Computed values

single Cu adatom on Pd_1ML/Cu(100) (pseudomorphic) by transition-state theory on PBEsol with r2SCAN+rVV10's prefactor (remark: not checked against measurements; the adatom is partly embedded, or the surface buckles under it; the added element's arrangement is assumed) -> surface-diffusion hop rate per path, lowest-barrier direction, 25 °C 57 s⁻¹, surface-diffusion hop rate per path, lowest-barrier direction, 100 °C 8500 s⁻¹, surface-diffusion hop rate per path, lowest-barrier direction, 250 °C 2.6e+06 s⁻¹, surface-diffusion hop rate per path, lowest-barrier direction, 400 °C 6e+07 s⁻¹
single Mo adatom on the Mo/Ru(0001) surface alloy with 25% Mo in the top layer by transition-state theory on r2SCAN+rVV10 (remark: not checked against measurements; the added element's arrangement is assumed) -> surface-diffusion hop rate per path, lowest-barrier direction, 25 °C 4.9e-05 s⁻¹, surface-diffusion hop rate per path, lowest-barrier direction, 100 °C 0.12 s⁻¹, surface-diffusion hop rate per path, lowest-barrier direction, 250 °C 890 s⁻¹, surface-diffusion hop rate per path, lowest-barrier direction, 400 °C 120000 s⁻¹